Simulation summary

When Ti₂AsPSe₈ [C2/m] ((001) plane strained biaxially by -3.6%) is calculated with rev-vdW-DF2, the calculated energy band gap is 0.0 eV.

When AuCo₃Ca₂ [R3̄m] is calculated with DFT (LDA), the calculated energy band gap is 0.0 eV.

We ran CAM-B3LYP on Co₇Li₄O₁₆ [P2₁] and found that its calculated energy band gap is 4.9 eV.

When PtVS₂Se₂ [Pm] is calculated with rev-vdW-DF2, the calculated energy band gap is 0.0 eV.

When Co₂Np [Fd3̄m] ((001) plane strained biaxially by +2.25%) is calculated with DFT (r2SCAN) (remark: doubtful), the calculated energy band gap is 0.0 eV.

We ran DFT (r2SCAN) on PdNiGe2 [P21/m] (-3.6% uniaxial strain along [001]) and found that its calculated energy band gap is 0.0 eV.

We ran hybrid DFT (HSE06) on MnTaSe₅ [P2₁/m] (+0.75% axial strain in the [010] direction) (remark: not the ground state) and found that its calculated energy band gap is 0.0 eV.

We ran hybrid DFT (HSE06) on Al6Si5 [R-3c] (on the lattice of Al6Ge5) and found that its calculated energy band gap is 1.0 eV.

We ran DFT (r2SCAN) on NiPt₅Si₆ [C2/m] (at the lattice parameters of Co₅NiSi₆) and found that its calculated energy band gap is 0.0 eV.

We ran vdW-DF-cx+SOC on AuCu3-type Al₃Pu (+4.5% (001) biaxial strain, out-of-plane dimension fixed) and found that its calculated energy band gap is 0.0 eV.

We ran B3PW91 on C14H8Se2 [P21/c] (+2% biaxial strain in the (100) plane, other dimensions held) and found that its calculated energy band gap is 3.6 eV.

We ran DFT (LDA) on Cu₂SiSe₃ [P2₁/c] and found that its calculated energy band gap is 0.7 eV.

When Ge2S2SeTe [Cm] (on the lattice of Sn2S2SeTe) is calculated with rev-vdW-DF2, the calculated energy band gap is 0.0 eV.

When CoBaNaH₆ [F4̄3m] (applied [110]–[001] shear of +2.25%) is calculated with LC-ωPBE, the calculated energy band gap is 9.7 eV.

We ran hybrid DFT (HSE06) on Fe2InSi [P4/mmm] (spins ferromagnetic) and found that its calculated energy band gap is 0.0 eV.

We ran Hartree-Fock on C2H6Hg [P21/c] and found that its calculated energy band gap is 11.3 eV.

When U2RhTl8 [P4/mmm] is calculated with hybrid DFT (HSE06), the calculated energy band gap is 0.0 eV.

We ran r2SCAN+D3(BJ) on ZrTeFI [R3m] (R3m-type order, 55% pairs of dissimilar atoms) and found that its calculated energy band gap is 1.0 eV.

When C₈O₄Se₂ [Pca2₁] (at the lattice parameters of C₈O₄S₂) is calculated with revPBE0+SOC, the calculated energy band gap is 2.8 eV.

We ran HSE06+D3 on Zr3TiS8 [R-3m] (at 4 GPa) and found that its calculated energy band gap is 0.8 eV.

We ran PBEsol+D3(BJ)-ATM on Kr [Im3̄m] and found that its calculated energy band gap is 7.1 eV. In experiments on Kr (solid), the band gap is 11.6 eV (ionization to conduction band bottom).

We ran DFT (r2SCAN) on Cu₂GeSeS₂ [Cc] and found that its calculated energy band gap is 0.2 eV.

We ran DFT (r2SCAN) on AlW₃ [P4/mmm] (at the lattice parameters of Nb₃Al) and found that its calculated energy band gap is 0.0 eV.

When Sc₂Na₂As₂O [I4/mmm] (+2.4% axial strain in the [001] direction) is calculated with hybrid DFT (HSE06) (remark: doubtful), the calculated energy band gap is 0.2 eV.